Within SevenNet-l3i5 (machine-learned potential), CaHfPb$_2$O$_6$ (space group P4mm, tetragonal) is found to have a formation enthalpy of -2.08 eV per atom.